| crystal | space group | system | method | remark | result |
|---|---|---|---|---|---|
| monoclinic Cs2PbTe3 | #12 | (31-2) surface | r2SCAN+rVV10 | - | γ_surf 0.24 J m⁻² |
| cubic Ba2YMoO6 | #225 | (311) surface | r2SCAN | - | γ_surf 1.21 J m⁻² |
| Zn4Cr3V(P2O7)4 | P1 | - | r2SCAN+U | - | E_form -2.32 eV atom⁻¹ |
| Mg4Te3Se | Pmn21 | - | r2SCAN+rVV10 | - | theoretical band-gap energy 3.07 eV |
| orthorhombic Ba2CdO3 | #71 | - | r2SCAN | - | conduction-band density of states effective mass 1.33 m0; DOS effective mass md* for holes 3.55 m0; smallest vertical gap to the next band up among states near the conduction band edge 1.93 eV; electron effective mass in the lightest direction 0.42 m0; heaviest principal electron mass 2.00 m0; energy of the lowest opposite-spin conduction state above the conduction band minimum 0.00 eV |
| monoclinic Mn2Ge3O8 | #12 | (100) surface | r2SCAN | - | VBM depth below vacuum 4.07 eV |
| tetragonal Sr2OTe | #129 | - | r2SCAN+rVV10 | - | E_form -2.54 eV atom⁻¹ |
| monoclinic Ag3Sb4Te8 | #10 | (100) surface | r2SCAN+rVV10 | perhaps lowered by a distortion | γ_surf 0.16 J m⁻² |
| orthorhombic IrPt3Al2 | #51 | interstitial boron atom | r2SCAN | - | Eb of one added B atom -0.36 eV; change in cell volume induced by one extra boron atom 11.8 Å³; change in the cell's net magnetic moment due to a single boron interstitial 0.00 Bohr magnetons |
| CaAsP2 | P-1 | - | HSE06 | - | theoretical band-gap energy 0.39 eV |
| Ta4NbMo3 | Pmmm | (001) surface | RPBE | - | hydrogen adsorption energy calculated with the RPBE functional -0.868 eV |
| tetragonal TaNb2Si2 | #127 | (211) surface | r2SCAN | - | γ_surf 2.16 J m⁻² |
| orthorhombic SrAl2S4 (strontium thioaluminate) | #70 | strontium-site lutetium | the study of a defect in HSE06 (with r2SCAN's lattice and size correction) | - | donor ionisation energy EC − ED calculated with HSE06 0.90 eV; defect acceptor ionization energy EA − EV calculated with HSE06 3.91 eV; distance of the deepest charge transition level from the closer band edge, calculated with HSE06 0.90 eV |
| Rh5HgGa4 | P4/mmm | - | r2SCAN | - | mean formation energy of a set of vacancies 0.47 eV |
| Au2Al2TeSe3 | C2 | - | r2SCAN+rVV10 | - | average volume per atom 25.0 A^3/atom |
| SrWN3 | C2/c | - | G0W0 with spin-orbit coupling | - | theoretical band-gap energy 2.42 eV |
| Hf5ZrN6 | P63/mmc | - | r2SCAN | - | magnetization M 0.00 Bohr magnetons per atom |
| rhombohedral Tl2ZrBr6 | #148 | - | r2SCAN+rVV10 | - | E_form -1.36 eV atom⁻¹ |
| monoclinic Ba2Y2O5 | #12 | - | r2SCAN | - | K0 107 GPa |
| hexagonal LaMgPd | #189 | (21-31) surface | PBEsol | - | γ_surf 1.06 J m⁻² |
| cubic Lu2Ru2O7 | #227 | interstitial sodium atom | r2SCAN | - | change in cell volume induced by one extra sodium atom 10.8 Å³; change in the cell's net magnetic moment due to a single sodium interstitial 0.08 Bohr magnetons |
| monoclinic Sc2Zr3Ge4 | #14 | - | r2SCAN | - | E_form -0.90 eV atom⁻¹ |
| LiBiSiO4 | Pna21 | (110) surface | r2SCAN | - | γ_surf 0.66 J m⁻² |
| monoclinic BaCaNi | #11 | (001) surface | learned potential, on a structure that it relaxed and DFT didn't | - | MLIP adsorption energy of CO at the MLIP-relaxed geometry, without DFT relaxation -0.83 eV |